{"formula": "monoclinic HfZr2Ni2Pd2P4", "sg": "Pm", "xc": "DFT-r2SCAN", "heat of formation [eV/atom]": -1.06}
{"formula": "triclinic C16H20CaO12P2", "sg": "P-1", "xc": "r²SCAN+rVV10", "heat of formation [eV/atom]": -0.81}
{"formula": "triclinic C16H14S2", "sg": "P-1", "xc": "r²SCAN+rVV10", "heat of formation [eV/atom]": 0.34}
{"formula": "cubic TiMn", "sg": "Pm-3m", "xc": "DFT-r2SCAN", "heat of formation [eV/atom]": -0.12}